DFT results

At the RPBE ΔSCF on r2SCAN+rVV10 geometries level, a C atom (in C3NiO3; bonded to O and Ni, and to Ni of the surface; one of 2 alike) of reacted Ni(CO)4 (split into C3NiO3 (on Al and Ni) and CO (on Ni)) on clean (110)-oriented NiAl surface (coverage = 1.08/nm2) (remark: its lab check passed, but had no case like this; other products may be lower) shows a core-level C 1s binding energy (from the Fermi level, calibrated to one measured line) of 285.72 eV.
According to r2SCAN, an O atom (of a hydroxyl; neighbours In at 2.10 Å (which has 5 O), In at 2.17 Å (5 O), In at 2.27 Å (6 O); H at 0.997 Å; 1.0 Å from the defect) at interstitial H (charge +1; as a hydroxyl; nearest metals In at 2.4 Å, In at 2.5 Å, Ga at 2.6 Å, In at 2.8 Å and In at 3.0 Å) in amorphous In-Ga-Zn-O (In:Ga:Zn = 2:1:1) (remark: not checked against measurements; a learned potential made the glass; without the cell's charged background, about 0.2 eV higher per unit of positive charge; with the core hole its sign may differ) has an initial-state O 1s binding-energy shift (relative to its element's mean in the defect-free film) of 1.19 eV and an initial-state O 1s binding-energy shift (relative to the same atom without the defect) of 1.70 eV.
At the r2SCAN with semicore states level, an O atom (bonded to 3 In and 1 Zn at 1.91 to 2.25 Å) in amorphous In-Ga-Zn-O (In:Ga:Zn = 4:2:3) (quenched structure 1, no defects) (remark: such values missed their lab check; a learned potential made the glass) shows a quadrupole coupling C_Q of ¹⁷O of -2.51 MHz.
According to RPBE-D3//r2SCAN+rVV10, C2H4 precursor or reactant on a dried a-SiO2 film surface with strained, exposed Si and 1.4 free OH/nm² (associative (non-dissociative) adsorption at 0.69 nm⁻²) (remark: the same calculation in r2SCAN+rVV10 missed its lab check; one small patch, and a learned potential made the glass; the surface is metastable, as it has a lower form; at best metastable, as a reacted form is lower in r2SCAN+rVV10) has an adsorption energy (negative if bound) of -0.40 eV.
According to B2GP-PLYP-D3(BJ)//ωB97X-D3(BJ), the gas-phase dissociation MoOCl(NH2) → MoCl(NH2) + O (remark: not checked against measurements; a ground state's spin is unsure) has a bond dissociation energy at 0 K of 6.72 eV.
At the r2SCAN level, cubic titanium nitride (TiN) (Fm-3m) (uniaxial strain ⊥ (110), zero transverse strain) (remark: run without spin, though a magnetic state lies lower at the highest stress) shows a stiffness of the softest long-wavelength acoustic wave (at 6% tensile strain) of 146.0 GPa.
According to r2SCAN+rVV10 on rev-vdW-DF2 geometries, an ordered monolayer of the thiol C12H23F3S (R-SH → RS* + ½ H2, R = 12,12,12-trifluorododecyl) on clean Cu(100) single-crystal surface (Γ = 3.94 molecules nm⁻², 1/cell) (remark: not checked against measurements) has a work function of the uncoated surface of 4.66 eV.
At the ωB97M-V/SMD//B3LYP-D4 level, the first transition state in the aqueous cleavage of the Ta-N bond of TaO(OH)2-NHTaO(OH)2 (a cluster model of the oxidised surface of a nitride of Ta) by HF with H3O⁺ (3 further explicit waters, etchant at 1 mol/L, its parts already together, a path on which the metal first binds the new group; at this point: Ta-F forms and H transfer) shows a Ta-N Wiberg bond order (bond to the leaving group) of 0.48, an intrinsic atomic orbital charge on the central Ta of 2.03 e, an intrinsic atomic orbital charge on the leaving N of -0.95 e and a Ta-F Wiberg bond order (forming bond) of 0.04.
At the rev-vdW-DF2 level, the reaction SiCH2CHCH2* → CH2CHCH2* + Si* on Si-terminated IrSi(011) (axes b < a < c) (remark: not checked against measurements) shows a reaction energy (each species adsorbed separately) of 0.00 eV.
At the rev-vdW-DF2 on r2SCAN+rVV10 geometries level, one H2 molecule on free-standing graphene with a six-atom hole (one ring) (dissociated and chemisorbed) (remark: one such state, which may not be the lowest) shows a size of the largest atomic moment that opposes the main one (in its PAW sphere) of 0.52 μB and a size of the largest atomic moment (in its PAW sphere) of 0.52 μB.
According to r2SCAN+rVV10, monoclinic ZrO2 (space group P21/c) in which yttrium substitutes for 12.5% of the cations, filling one by one consecutive cation layers normal to b of the polar phase, and 3.12% of the oxygen sites are left empty to compensate (fully relaxed Zr28Y4O62 supercell) (remark: not checked against measurements; the polar phase is strongly distorted) has an energy relative to the polar Pca21 phase of 0.2 meV per formula unit.
At the HSE06 level, Ni_i in ferroelectric lithium tantalate (each chemical potential set to the energy per atom of the pure element) (remark: a lower state may be missing; a hybrid suits this metal reservoir poorly; not checked against measurements) shows a formation energy with Fermi level in mid gap of -0.51 eV, a most stable charge with Fermi level in mid gap of 2 e, a formation energy with Fermi level at valence band top (charge +4) of -8.83 eV, a formation energy with Fermi level at valence band top (charge +3) of -7.45 eV, a formation energy with Fermi level at valence band top (charge +2) of -6.00 eV and a formation energy with Fermi level at valence band top (charge +1) of -1.51 eV.
According to HSE06 on r2SCAN+rVV10 geometries, ZB Al0.75Sc0.25N containing 50% gallium (cation basis) (0 GPa, Ga24Sc12Al12N48 quasirandom supercell, single configuration) (remark: this method missed its lab check) has a computed band gap (counting any defect levels) of 4.1 eV.
At the a mean-field microkinetic model on rev-vdW-DF2 (worse than guessing on published processes) level, the Ru(MeCp)2/purge/N2O/purge thermal ALD process for Ru on Ru(0001) (doses: 10 Pa for 2 s then 100 Pa for 10 s, with 5 s purges) (remark: this model missed its lab check; the model has no sink for the precursor's carbon, so any that stays limits growth; rests on which adsorbates are assumed to crowd each other; the precursor may go on decomposing, so the real window may end far lower; the film may be impure) shows a lowest temperature of the ALD window (scanned from 50 to 400 °C) of 325 °C.
At the PBEsol level, Mo→Al substitution (Mo in place of Al) at the Σ3 (112)[1-10] symmetric tilt GB in CsCl-structure RhAl (areal solute density 1/0.87 nm⁻²) (remark: not checked against measurements) shows a Rice-Wang change in the work of separation per solute atom (negative if embrittling) (solute at its most stable site on either fracture surface) of -0.65 eV.
According to HSE06, polar orthorhombic (Pca21) ZrO2 with Ca on 9.38% of the cation sites and compensating vacancies on 4.69% of the O sites (at zero stress, single quasirandom Zr29Ca3O61 supercell without domain walls, tensor axes: 1 long axis, 3 along P (P = 0 in fluorite)) (remark: not checked against measurements; the polar phase is strongly distorted; functionals disagree widely) has a piezoelectric constant d33,f of a clamped film (along c) of 13.57 pm/V.
At the PBEsol level, monoclinic (P21/c) ZrO2 with Y on 3.12% of the cation sites and Nb on 3.12% of the cation sites (stress-free, one quasi-random Zr30YNbO64 cell) (remark: not checked against measurements) shows a shortest edge of the pseudocubic cell of 5.131 Å, a middle edge of the pseudocubic cell of 5.213 Å and a longest edge of the pseudocubic cell of 5.297 Å.
At the CCSD(T)//ωB97X-D3(BJ) level, the Au(C2H4)⁺ + Cl + 2e⁻ channel in electron ionization of gaseous AuCl(C2H4) (remark: not checked against measurements) shows a thermochemical threshold energy at 0 K of 11.26 eV.
At the HSE06 + Boltzmann transport with a constant mean free path level, Ni3Bi2S2 (C2/m) (r2SCAN structure, axes c < b < a) (remark: not checked against measurements) shows a transverse orbital magnetoresistance Δρ/ρ (averaged over three axes, with field times mean free path at 100 T nm) of 1.3 %, a transverse orbital magnetoresistance Δρ/ρ (averaged over three axes, with field times mean free path at 1000 T nm) of 41 %, a longitudinal orbital magnetoresistance Δρ/ρ (averaged over three axes, with field times mean free path at 100 T nm) of 0.77 % and a longitudinal orbital magnetoresistance Δρ/ρ (averaged over three axes, with field times mean free path at 1000 T nm) of 17 %.
According to rev-vdW-DF2, *CH2C(C)O → *CHC(C)O + *H over Mo(321) has a C-H distance in the transition state (breaking bond) of 1.53 Å, a magnitude of the transition state's imaginary frequency (rigid slab) of 1071 cm-1, a net Bader charge on the adsorbate in the transition state of -2.08 e and a zero-point correction to the forward barrier of -0.15 eV.
According to r2SCAN, F-43m InP containing 7.3×10²⁰ cm⁻³ of Se_P defects (3.7% of P sites) (neutral dopant repeated periodically, cell clamped at the dopant-free r2SCAN+rVV10 lattice, SO coupling ignored) (remark: not checked against measurements) has a computed band gap of the undoped host of 1.076 eV.
According to r2SCAN with HSE06 band edges, C_Sr in cubic STO (under the most favourable growth conditions for the dopant, Δμ_C = 0 eV and Δμ_Sr = -4.75 eV relative to the elemental phases) (remark: not checked against measurements) has a formation energy with Fermi level at valence band top (charge +2) of -2.37 eV, a formation energy with Fermi level at valence band top (charge 0) of 4.05 eV and a formation energy with Fermi level in mid gap of 0.96 eV.
According to ωB97M(2)//PBE0-D3(BJ), the gas-phase reaction Co(CO)2(NO)(NMe3) → Co(CO)(NO)(NMe3) + CO (remark: this method missed its lab check; the functionals disagree widely) has a bond dissociation enthalpy at 298 K of 187.7 kJ/mol.
At the RPBE//rev-vdW-DF2 level, the hydrogen adatom layer on (010)-oriented ScSi with Sc/Si surface termination (axes chosen so that c < a < b) (slab area 1.16 × 10⁻¹⁴ cm² per cell) (remark: not checked against measurements) shows a mean formation energy per adsorbate (0.9 per nm², against H2(g)) of -0.31 eV, a mean formation energy per adsorbate (2.6 per nm², against H2(g)) of -0.29 eV, a mean formation energy per adsorbate (5.2 per nm², against H2(g)) of -0.14 eV, a mean formation energy per adsorbate (6.9 per nm², against H2(g)) of -0.07 eV, a mean formation energy per adsorbate (9.5 per nm², against H2(g)) of -0.02 eV and a mean formation energy per adsorbate (12.0 per nm², against H2(g)) of 0.01 eV.
At the rev-vdW-DF2//r2SCAN+rVV10 level, the reaction O-H* + MoCl5 → O-MoCl4* + HCl at a full inhibitor layer of benzotriazole (bound by benzotriazole + OH* → C6H4N3* + H2O; 3.6 per nm²) on amorphous Al2O3 with 7.2 OH/nm² (1.11 nm² of surface per supercell) (remark: not checked against measurements; a structure isn't fully relaxed; from a constrained structure, not a true saddle; one patch of a glass that a learned potential made; the slab has a lower form) shows a transition-state energy (relative to the separated reactants) of 3.33 eV, an activation barrier (from the adsorbed state) of 3.86 eV and a shift of the transition-state energy by the inhibitor (inhibited less uninhibited surface, each at its best site) of 4.35 eV.
At the r2SCAN level, a freestanding [110]-oriented nanowire, 0.47 nm in diameter, of cubic nickel disilicide (NiSi2) (Fm-3m) (5-atom Ni2Si3 repeat unit) (remark: magnetic here, unlike the bulk, perhaps spuriously; its moments gain little, and may vanish with more k-points) shows a density of states at the Fermi level of 0.542 states/(eV atom).
At the ωB97M-V with measured sublimation enthalpies and rev-vdW-DF2's formation energy of the solid level, the reaction Ti(C6H6)2(g) + 3/2 [AlI3]2(g) + 9/2 H2(g) → Al3Ti(s) + 2 C6H6(g) + 9 HI(g) (remark: this method missed its lab check) shows a reaction enthalpy at 298 K of 7.60 eV.
According to rev-vdW-DF2, Al(C2H5)3Cl adsorbed on Al/Sc-terminated Al3Sc(111) has a shortest bond from adsorbate C to surface Sc of 2.75 Å, a shortest bond from adsorbate H to surface Sc of 2.29 Å, a shortest bond from adsorbate Cl to surface Al of 2.53 Å, a shortest bond from adsorbate Cl to surface Sc of 2.64 Å, a longest Al-C bond length within the adsorbate of 2.02 Å and a C-C bond length within the adsorbate of 1.54 Å.
According to ωB97M-V//ωB97X-D3(BJ), the gas-phase dissociation SiMe(OMe)3 → SiMe(OMe)2 + OCH3 (remark: not checked against measurements) has a bond dissociation energy at 0 K of 5.28 eV.
At the DD-RSH-CAM level, Rh_Ge in zinc blende Ge0.5Si0.5 shows a distance from the Rh atom to its nearest neighbour, Si (charge +1) of 2.32 Å, a displacement of the Rh atom from the lattice site (charge +1) of 0.08 Å, a distance from the Rh atom to its nearest neighbour, Si (charge 0) of 2.29 Å, a displacement of the Rh atom from the lattice site (charge 0) of 0.10 Å, a distance from the Rh atom to its nearest neighbour, Si (charge -1) of 2.25 Å and a displacement of the Rh atom from the lattice site (charge -1) of 0.30 Å.
At the LAK ΔSCF on r2SCAN geometries level, an O atom (bonded to 1 B at 1.42 Å, 1 Ti at 2.06 Å and 1 Hf at 2.12 Å; bonded to the added B; 1.9 Å into the amorphous HfO2 from the electrode's outer plane) at interstitial B (2.4 Å into the amorphous HfO2 from the electrode's outer plane) in a stack of amorphous HfO2 between TiN(001) electrodes with 5.2 more O per nm² (remark: atoms' shifts narrowly missed their lab check; one small model of the interface; the stack has a lower, rebuilt form; includes a wider rearrangement of the stack; the oxide's binding energies are probably too high) shows a core-level O 1s binding energy (from the Fermi level, calibrated to one measured line) of 531.78 eV.
At the harmonic transition-state theory on RPBE//rev-vdW-DF2 level, the reaction CH3C* → CH2C* + H* on Co(0001) shows a log10 of the forward rate constant in s⁻¹ (200 °C) of 3.9, a log10 of the forward rate constant in s⁻¹ (300 °C) of 5.3, a log10 of the forward rate constant in s⁻¹ (400 °C) of 6.3 and a log10 of the backward rate constant in s⁻¹ (300 °C, per site at unit coverages) of 8.1.